Calculated properties

1. hexagonal Ga₃PdRh₂Sc₃ (P-62m): r2SCAN real part ε_1 of the complex permittivity for 633 nm light 2.5, Im(ε) at 633 nm 17
2. LaEuIr2B2N2 (P4mm): r2SCAN real part ε_1 of the complex permittivity for 633 nm light 4.1, Im(ε) at 633 nm 13
3. orthorhombic CoO₆PdRh₂ (Cmmm): r2SCAN+U real part ε_1 of the complex permittivity for 633 nm light 7.4, Im(ε) at 633 nm 2.9
4. cubic BaIrMg₃ (Pm-3m): r2SCAN real part ε_1 of the complex permittivity for 633 nm light 9.0, Im(ε) at 633 nm 11
5. tetragonal CaCuSi (I4₁md): r2SCAN real part ε_1 of the complex permittivity for 633 nm light -7.4, Im(ε) at 633 nm 15
6. RhPtAuIn (F-43m): r2SCAN real part ε_1 of the complex permittivity for 633 nm light -2.7, Im(ε) at 633 nm 19
7. fcc La: r2SCAN real part ε_1 of the complex permittivity for 633 nm light -12, Im(ε) at 633 nm 22
8. orthorhombic AlGaPdRu (Pmmm): r2SCAN real part ε_1 of the complex permittivity for 633 nm light -0.91, Im(ε) at 633 nm 17
9. Hf3Rh4Zn (R-3m): r2SCAN real part ε_1 of the complex permittivity for 633 nm light 4.0, Im(ε) at 633 nm 11
10. orthorhombic GaIn₃La₂ (Fmmm): r2SCAN real part ε_1 of the complex permittivity for 633 nm light 2.6, Im(ε) at 633 nm 15
11. tetragonal As₂Pd₂Sr (I4/mmm): r2SCAN real part ε_1 of the complex permittivity for 633 nm light -1.2, Im(ε) at 633 nm 13
12. rhombohedral LaMnNi₂ (R-3m): r2SCAN real part ε_1 of the complex permittivity for 633 nm light -2.1, Im(ε) at 633 nm 21
13. orthorhombic Ca₂NiZn (Amm2): r2SCAN real part ε_1 of the complex permittivity for 633 nm light -5.7, Im(ε) at 633 nm 14
14. BaCaNi (P21/m): r2SCAN+rVV10 real part ε_1 of the complex permittivity for 633 nm light -4.2, Im(ε) at 633 nm 12
15. hexagonal BiRh₂Sn (P-6m2): r2SCAN real part ε_1 of the complex permittivity for 633 nm light -5.1, Im(ε) at 633 nm 14
16. cubic BaCaRh₄ (F-43m): r2SCAN real part ε_1 of the complex permittivity for 633 nm light -14, Im(ε) at 633 nm 19